Calculated properties

1. ordered Hg₀.₂₅Zn₀.₇₅S [P3m1, no. 156], substitutional Au impurity at the Zn site (Au_Zn) (site 5 of 6), dopant: Au, 16.7%: LDA computed highest occupied to lowest unoccupied eigenvalue gap 0.000 eV
2. YGaSe3 [P3m1], sheet, 1 layer: r2SCAN (remark: doubtful) electron affinity χ 6.61 eV
3. Ga₂AlP₃ [P-1, no. 2], neutral vacant P site (Va_P) (next to 3 Ga and 1 P), vs. pure elements, 24 atoms/cell: PBE formation energy 2.22 eV
4. PbGeCl₄ [Pmn2₁, no. 31]: PBE mh* (harmonic average over directions) 2.326 m_e, highest phonon frequency at q = 0 for the cell used in the calculation 264.6 cm⁻¹
5. monoclinic KO₃Cl, neutral vacant O site (Va_O) (2-fold site), vs. pure elements, 40 atoms/cell: r2SCAN (remark: doubtful: it includes the strain energy of another functional's geometry) formation energy 1.10 eV
6. SnGeSi [P3m1, no. 156], substitutional As impurity at the Ge site (As_Ge) (site 4 of 4), dopant: As, 8.33%: PBE+D3 (remark: doubtful) net magnetic moment of the simulation cell (spin only) 0.005 Bohr magnetons, maximum atom-resolved spin moment 0.000 Bohr magnetons
7. HfTiV2O8 [Pm]: SevenNet-l3i5 (machine-learned potential) bulk modulus 99 GPa
8. KS (dipotassium disulfide) [P-62m, no. 189], substitutional Br impurity at the S site (Br_S) (site 2 of 2), dopant: Br, 16.7%: LDA (remark: doubtful) net magnetic moment of the simulation cell (spin only) 0.500 Bohr magnetons, maximum atom-resolved spin moment 0.232 Bohr magnetons
9. Mg2SnZn3S3Se3 [P31m]: PBE+D3(BJ) average electron effective mass 0.49 m_e
10. ordered W₀.₈Mo₀.₂ [C2/m, no. 12]: PBEsol V/N 15.6 A^3/atom
11. ordered MgSe₀.₂₅Te₀.₇₅ [Cm, no. 8], (010) facet, slab thickness = 4.5 Å: LDA ionization potential (IP) 6.13 eV
12. Na₂BiSbO₄ [C2, no. 5]: PBE+D3 (remark: doubtful: it includes the strain energy of another functional's geometry) E_f -1.43 eV per atom